Computed values

reduced-density amorphous InGaZnO4 (ρ = 5.53 g cm⁻³), O atom (bonded to 1 Ga and 2 Zn; 3.32 Å from the defect) at interstitial H (charge +1; as a hydroxyl; nearest metals Zn at 2.3 Å, Ga at 2.5 Å, In at 2.6 Å, Zn at 2.8 Å and In at 2.9 Å) by HSE06 on r²SCAN geometries (remark: such values missed their lab check; a learned potential made the glass) → ¹⁷O quadrupolar coupling constant C_Q 4.98 MHz